Simulation summary

[r²SCAN+rVV10] HfO2 (polar orthorhombic Pca2₁) doped with Be on 3.12% of the cation sublattice and charge-balanced by vacancies on 1.56% of O sites, clamped to the polar phase's (001) plane at 0% biaxial strain, in its own lowest orientation, one quasi-random Hf31BeO63 cell: average Bader charge per Be atom = 1.76 e, average Bader charge per Hf atom = 2.73 e, average Bader charge per O atom = -1.37 e